Calculated properties

| Compound | Symmetry | Case | Method | Result |
|---|---|---|---|---|
| Pb2SSe | P3m1 | - | DFT-PBEsol | lowest optical-branch frequency at the BZ center (negative for an imaginary mode) 33.13 cm-1 |
| NaO10Ta3Zn2 | P4/mmm, No. 123 | - | DFT-PBE | lowest optical-branch frequency at the BZ center (negative for an imaginary mode) -180.7 cm-1 |
| KSrNbPO6 | F-43m | - | MACE-MPA-0 (machine-learned potential) | lowest optical-branch frequency at the BZ center (negative for an imaginary mode) 144.4 cm-1 |
| InGaTe2 | I222 | -1.5% biaxial strain in the (001) plane | DFT-PBE | lowest optical-branch frequency at the BZ center (negative for an imaginary mode) -37.93 cm-1 |
| AsGaInN | R3m, No. 160 | - | SevenNet-l3i5 (machine-learned potential) | lowest optical-branch frequency at the BZ center (negative for an imaginary mode) 66.52 cm-1 |
| t-HfO2 | - | -1% biaxial strain in the (110) plane | WC | lowest optical-branch frequency at the BZ center (negative for an imaginary mode) 100.8 cm-1 |
| Si5Sn | Imm2, No. 44 | - | DFT-PBEsol | lowest optical-branch frequency at the BZ center (negative for an imaginary mode) 84.74 cm-1 |
| β-AgI | P63mc | - | DFT-PBE | lowest optical-branch frequency at the BZ center (negative for an imaginary mode) 17.68 cm-1 |
| Ca4CSI2 | C2/m | - | MACE-MPA-0 (machine-learned potential) | lowest optical-branch frequency at the BZ center (negative for an imaginary mode) 59.15 cm-1 |
| hcp Lu | - | - | DFT-PBE | lowest optical-branch frequency at the BZ center (negative for an imaginary mode) 69.16 cm-1 |
| γ-AlTi | - | +1% uniaxial strain along [100] | MACE-MPA-0 (machine-learned potential) | lowest optical-branch frequency at the BZ center (negative for an imaginary mode) 228.9 cm-1 |
| F6NbZr | Fm-3m, No. 225 | - | PET-OMat-S (machine-learned potential) | lowest optical-branch frequency at the BZ center (negative for an imaginary mode) 26.95 cm-1 |
| InLi2Sb | P4/mmm, No. 123 | - | PET-OMat-S (machine-learned potential) | lowest optical-branch frequency at the BZ center (negative for an imaginary mode) 62.55 cm-1 |
| S2W | P63/mmc, No. 194 | -2.4% biaxial strain in the (0001) plane | r2SCAN+D3(BJ)-ATM | lowest optical-branch frequency at the BZ center (negative for an imaginary mode) 24.42 cm-1 |
| wurtzite GaAs | P63mc | -1.5% uniaxial strain along [11-20] | GFN1-xTB (tight binding) | lowest optical-branch frequency at the BZ center (negative for an imaginary mode) 46.20 cm-1 |
| Al6P5As | P3m1 | on the lattice of Ga6P5As | DFT-PBEsol | lowest optical-branch frequency at the BZ center (negative for an imaginary mode) 54.33 cm-1; relative permittivity ε_r (electronic contribution, averaged over directions) 8.466 |
| As4Mg3Y2 | P-43m, No. 215 | +1.5% biaxial strain in the (001) plane | DFT-PBE | lowest optical-branch frequency at the BZ center (negative for an imaginary mode) 72.44 cm-1; relative permittivity ε_r (electronic contribution, averaged over directions) 8.188; polarization-averaged long-wavelength refractive index 2.861 |
| Al3Co3TiW | R-3m, No. 166 | - | MACE-MPA-0 (machine-learned potential) | lowest optical-branch frequency at the BZ center (negative for an imaginary mode) -52.20 cm-1 |
| ZrN | P63/mmc | +0.5% uniaxial strain along [0001] | DFT-PBEsol | lowest optical-branch frequency at the BZ center (negative for an imaginary mode) 123.5 cm-1 |
| NbP | I41md, No. 109 | at 4 GPa | PET-OMAD-S+D3(BJ) (machine-learned potential) | lowest optical-branch frequency at the BZ center (negative for an imaginary mode) 184.6 cm-1 |
| rutile SnO2 | P42/mnm | +3% biaxial strain in the (001) plane, other dimensions held | PET-OMat-S (machine-learned potential) | lowest optical-branch frequency at the BZ center (negative for an imaginary mode) 136.6 cm-1 |
| MgCu3O4 | P3m1 | - | SevenNet-0 (machine-learned potential) | lowest optical-branch frequency at the BZ center (negative for an imaginary mode) 46.86 cm-1 |
| Si2Ti | Fm-3m, No. 225 | - | PET-OMat-S (machine-learned potential) | lowest optical-branch frequency at the BZ center (negative for an imaginary mode) 235.9 cm-1 |
| SiGe | Imm2 | - | GFN1-xTB (tight binding) | lowest optical-branch frequency at the BZ center (negative for an imaginary mode) 81.54 cm-1 |
| CdHgSSe | R3m, No. 160 | - | PET-OMat-S (machine-learned potential) | lowest optical-branch frequency at the BZ center (negative for an imaginary mode) 27.36 cm-1 |
| Li2Na2SeTe | R3m, No. 160 | - | DFT-PBEsol | lowest optical-branch frequency at the BZ center (negative for an imaginary mode) 56.39 cm-1 |
| ordered HgS0.8Te0.2 | I-4m2, No. 119 | - | PET-OMat-S (machine-learned potential) | lowest optical-branch frequency at the BZ center (negative for an imaginary mode) 13.47 cm-1 |
| t-O2Zr | - | -0.5% uniaxial strain along [110] | DFT-PBE | lowest optical-branch frequency at the BZ center (negative for an imaginary mode) 75.51 cm-1 |
| Co2FePd | P4/mmm, No. 123 | - | EAM (force field) | lowest optical-branch frequency at the BZ center (negative for an imaginary mode) 157.5 cm-1 |
| NaLiCl2 | P4/mmm | - | PET-MAD-S 1.6 (machine-learned potential) | lowest optical-branch frequency at the BZ center (negative for an imaginary mode) 40.60 cm-1 |
| HfO6SiZn2 | R3, No. 146 | - | MACE-MPA-0 (machine-learned potential) | lowest optical-branch frequency at the BZ center (negative for an imaginary mode) 65.96 cm-1 |
| ordered NiGa0.25Al0.75 | P4/mmm, No. 123 | - | PET-OMat-S (machine-learned potential) | lowest optical-branch frequency at the BZ center (negative for an imaginary mode) 113.1 cm-1 |